We ran r2SCAN on HSE06 geometries on F on O's site next to Fe on Ga's site in β-Ga2O3 (C2/m) (charge +1, spin 5/2, on the O site with 3 Ga at a mean 1.91 Å and the Ga site with 6 O at a mean 2.00 Å, about C1 symmetry, nucleus: O with 2 Ga at 1.84 to 1.96 Å and 1 Fe at 1.93 Å, 1.93 Å from the atom with the most spin) (remark: in a test radical the isotropic part was over 25% off the all-electron value) and found that its isotropic ¹⁷O HFCC is -16.2 MHz and its ¹⁷O anisotropic HFCC A_aniso (A∥ = A_iso + 2A_aniso) is -2.48 MHz.
When substitutional Mg on the Al site adjacent to substitutional Y on the Al site (MgAl–YAl) in sapphire (aluminium oxide) (charge +1, spin 1, about C1 symmetry, nucleus: O with 2 Al at 1.91 to 1.93 Å, 1 Mg at 2.00 Å, 1 Y at 2.12 Å and 1 O at 2.16 Å, 2.62 Å from the atom with the most spin) is calculated with HSE06, the smallest-magnitude principal value of the ¹⁷O hyperfine tensor is -10.2 MHz, the intermediate-magnitude principal value of the ¹⁷O hyperfine tensor is -12.3 MHz, the ¹⁷O HFC principal value A_ii (greatest in magnitude) is -88.6 MHz and the core contribution to the ¹⁷O Fermi contact term is 22.1 MHz.
We ran harmonic transition-state theory on rev-vdW-DF2 on the reaction TaCp2* → Ta(cyclo[CCHCHCHCH])(Cp)* + H* on Si-terminated TaSi2(10-12) (remark: this method missed its lab check on barriers; an adsorbate's ring lies on the surface, and has nearly left its metal; the surface itself rearranges) and found that its log10 k_b (s⁻¹ per site, unit coverages) at 300 °C is 1.4.
When a surface Pt atom (bonded to 9 Pt, and to In of the adsorbate; level with the adsorbate-free surface's top heavy atom; one of 3 alike) beside the adsorbed product of the step InMe3 → InMe2* + Me* on bare Pt(111) (coverage 0.94 per nm²) is calculated with r2SCAN+rVV10 (remark: the program warned about the relaxation's electronic state; the product may have lower forms), the minimum bond distance r_min(Pt–Pt) is 2.76 Å, the longest Pt-Pt bond distance is 2.82 Å and the platinum–indium bond distance to the adsorbate is 2.84 Å.
We ran r²SCAN on a Zn atom (bonded to 3 O and 1 H; to 3 O without the defect; 1.70 Å from the defect) at an O vacancy with one H 2.2 Å away (charge -1; as H on metal; the missing O was bonded to 4 Zn; the metals nearest to the vacant site are Zn at 1.6 Å, Zn at 1.6 Å, Zn at 1.9 Å, Zn at 2.3 Å and Zn at 3.4 Å) in In-Zn-O in the amorphous phase (In:Zn at. ratio 1:5) (remark: such values missed their lab check; a learned potential made the glass; it may ionize in a larger cell; metals trap two of the electrons, and in HSE06 such forms are almost never as stable as charge +1) and found that its ⁶⁷Zn NMR quadrupolar coupling parameter C_Q is 33.5 MHz and its electric-field-gradient (EFG) asymmetry η is 0.36.
When zinc blende AlN with B on 4.17% of the cation sites and Gd on 4.17% of the cation sites (stress-free, one quasi-random Al44B2Gd2N48 cell) is calculated with PBEsol (remark: not checked against measurements), the energy relative to the wurtzite phase is 50.4 meV per formula unit.
We ran r2SCAN+rVV10 on the band of the Si-O stretch of OH bonded to Si (mixed with the motion of the slab's own bonds; 4 modes per cell) at the reacting site before the step O-H* + SiMe3(OMe) → O-SiMe2(OMe)* + CH4 on a-SiO2 with 4.1 surface OH sites per nm² (lateral cell size 1.5 nm²) (remark: such values missed their lab check in r2SCAN+rVV10; one small patch, and a learned potential made the glass) and found that its harmonic freq. (intensity-weighted avg.) is 972 1/cm and its ν̃_harm with H replaced by ²H is 960 1/cm.
When P-4m2 InAlP2 doped with 3.4×10^20 cm^-3 C on P sites (1.56% substitution) (ordered alloy, neutral dopants in a periodic supercell, undoped r2SCAN lattice parameters, without SOC) is calculated with LAK on r2SCAN geometries (remark: the same calculation in HSE06 missed its lab check), the rigid-band optical mass of the undoped host at the same hole density is 0.636 m0 and the bare plasma frequency ω_p of the pristine host under rigid-band p-type doping to the same carrier density is 0.859 eV.
We ran transition-state theory on r2SCAN+rVV10 on one H2 molecule in ZrSiO4 in non-crystalline form (remark: not checked against measurements; a learned potential made the glass; uncertain by an order of magnitude or more; a real film may be far more permeable) and found that its log10 of the permeability coefficient in mol/(m·s·Pa) at infinite dilution and 25 °C, median over 5 simulation cells is -30.9, its log10 of the permeability coefficient in mol/(m·s·Pa) at infinite dilution and 200 °C, median over 5 simulation cells is -24.3, its log10 of the permeability coefficient in mol/(m·s·Pa) at infinite dilution and 400 °C, median over 5 simulation cells is -20.9 and its log10 of the permeability coefficient in mol/(m·s·Pa) at infinite dilution and 900 °C, median over 5 simulation cells is -17.7.
When Ru(chd) adsorbed on Ru(10-15) precovered with 13.3 O per nm² (1.35 nm² cell, chd: 1,3-cyclohexadiene) is calculated with r2SCAN+rVV10//rev-vdW-DF2 (remark: the same calculation in rev-vdW-DF2 missed its lab check on clean surfaces; the layer rearranges into a higher form than its reference, and a lower one may exist; the search may have missed a lower arrangement of the layer), the ΔE_f (vs. Ru(s), CH4(g), H2(g)) is 5.96 eV.
We ran HSE06 on C on O's site with added H near the interface of amorphous HfO2 on amorphous InGaZn4O7 (0.2 Å into the amorphous HfO2 from interface 1) (remark: one site in one model; its depth differs with its charge) and found that its net spin moment, q = -1 is 0.00 μB.
We ran rev-vdW-DF2 on Ta at the coincidence interface of Mo(110) with two sheets of graphene (one solute per 1.12 nm² of interface, 16:22 surface-cell match, rotation angle 6.2°, graphene under -0.1% and -2.6% in-plane strain) (remark: the same calculation in r2SCAN missed its lab check; an idealized interface, with no sites tried inside the graphene) and found that its Rice-Wang ΔW_sep per solute, solute retained on the cleaved Mo surface (< 0 embrittling) is 0.10 eV.
We ran PBEsol on rescaled r2SCAN geometries (VASP) on the Al vacancy at the coherent twin boundary on (111) in Al3Sc (Pm-3m) (a mirror twin, relative to its site in the bulk) (remark: not checked against measurements) and found that its E_site at d = 0.0 Å from the fault center (neighbors: 8 Al, 4 Sc) is -0.137 eV and its E_site at d = 2.3 Å from the fault center (neighbors: 8 Al, 4 Sc) is 0.036 eV.
We ran r2SCAN+rVV10 on layered hexagonal (held flat) GaN with Mg on 8.33% of the cation sites and Zr on 8.33% of the cation sites (clamped to the wurtzite phase's (0001) plane at +2% biaxial strain, one quasi-random Ga40Mg4Zr4N48 cell) (remark: not checked against measurements) and found that its cell length a is 3.297 Å and its c lattice parameter is 4.804 Å.
When gaseous In(OH)(Me-amd)2 (name: bis(N,N'-dimethylacetamidinato)(hydroxo)indium) is calculated with PBE0-D3(BJ)//ωB97X-D3(BJ) (remark: not checked against measurements), the vertical ionization potential is 7.12 eV, the adiabatic ionisation energy is 6.88 eV, the adiabatic electron affinity (AEA) for forming the rearranged anion is 0.08 eV and the anion VDE (rearranged anion structure) is 2.38 eV.
When the gas-phase dissociation Nb(O)HEt2⁻ (rearranged) → Nb(O)Et2⁻ (rearranged) + H is calculated with ωB97M-V//ωB97X-D3(BJ) (remark: not checked against measurements; a ground state's spin is unsure), the ΔE_diss(0 K) is 3.15 eV.